Computed values

With r2SCAN, we obtain for a random solid solution of ScSe0.5As0.5 (Fm-3m, cubic) an E_form of -1.8 eV per atom.
Calculations on a random alloy of Bi1.75Ir0.25Te3 (R-3m) with r2SCAN+rVV10 yield an E_form of -0.2 eV per atom.
Calculations on InZrI6 (C2) with r2SCAN+rVV10 yield an E_form of -0.9 eV per atom.
With r2SCAN+rVV10, we obtain for a random solid solution of Pb0.114Ge0.886Te (Fm-3m, cubic) (remark: The cell didn't keep the structure that is given, since the atoms of one kind of site moved 0.17 Å together, so its values are those of a distorted form) an E_form of -0.1 eV per atom.
With r2SCAN+U, we obtain for a random alloy of Y2Mo0.5Ti1.5O7 (Fd-3m) an E_form of -3.5 eV per atom.
Calculations on BiMn7O12 (Im-3) with r2SCAN yield an E_form of -2.0 eV per atom.
Calculations on a random solid solution of Ga1.75Y0.25Se3 (Cc, monoclinic) with r2SCAN (remark: The cell didn't keep the structure that is given, since its atoms moved up to 1.1 Å from their sites, so its values are those of a distorted form) yield an E_form of -0.8 eV per atom.
Calculations on SrPt5 (P6/mmm) with r2SCAN yield an E_form of -0.6 eV per atom.